Calculations on cubic AlGd3Ge (Pm-3m, No. 221) with revPBE yield a net spin moment of 4.3 μB per atom.
With LDA, we obtain for orthorhombic Sn2FeMn5 (Amm2, No. 38) (-1.2% equibiaxial strain in (010)) a net spin moment of 1.4 μB per atom.